r²SCAN+rVV10 predicts that an F atom (bonded to C; F-C 1.37 Å) of intact adsorbed hexafluorobutadiene on clean MgO(100) (at a coverage of 0.71/nm²) (remark: at best metastable, as a reacted form is lower) has a z coordinate relative to the highest non-hydrogen atom of the slab without adsorbate of 4.6 Å.

r²SCAN+rVV10 predicts that a Cl atom (bonded to Ti; Cl-Ti 2.24 Å) of intact adsorbed TiCl4 on Al2O3 (amorphous, bare surface) (at a coverage of 0.90/nm²) (remark: one small patch, and a learned potential made the glass; at best metastable, as a reacted form is lower) has a z coordinate relative to the highest non-hydrogen atom of the slab without adsorbate of 1.6 Å.

r²SCAN+rVV10 predicts that an F atom (bonded to 3 La of the surface; F-surface La 2.38 to 2.65 Å) of reacted hexafluorobutadiene (split into 3 × F (on La) and C4F3 (on La and O)) on bare hexagonal La2O3(0001) (coverage 0.83 per nm²) (remark: other products may be lower) has a z coordinate relative to the highest non-hydrogen atom of the slab without adsorbate of 0.3 Å.

r²SCAN+rVV10 predicts that an F atom (bonded to W; F-W 1.84 Å; one of 2 alike) of intact adsorbed WF6 on bare Al(111) (coverage 0.91 per nm²) (remark: partly dissociated, with a bond stretched by over 18%; at best metastable, as a reacted form is lower) has a z coordinate relative to the highest non-hydrogen atom of the slab without adsorbate of 3.4 Å.

r²SCAN+rVV10 gives an O atom (in C9H9O3Ru; bonded to C; O-C 1.17 Å; one of 2 alike) of the adsorbed product of the step Ru(dmbd)(CO)3 → C9H9O3Ru* + H* (Ru(dmbd)(CO)3 dissociates at a C-H bond of one of the diene's methyls; dmbd = 2,3-dimethylbutadiene) on (2×2)-O_fcc/Pt(111) at θ_O = 0.25 (at a coverage of 0.94/nm²) (remark: the program warned about the relaxation's electronic state; the product may have lower forms) a z coordinate relative to the highest non-hydrogen atom of the slab without adsorbate of 1.7 Å.